Computed values

crystal; space group; system; theory; remark; result
BAlSbAs; Pm, No. 6; 3:3 superlattice; LDA; -; volume 20.0 Å³ per atom
ordered In0.5Ga0.5S; -; freestanding sheet, bilayer, 180° twist, S on top of Ga; LDA; doubtful; ionization potential 5.90 eV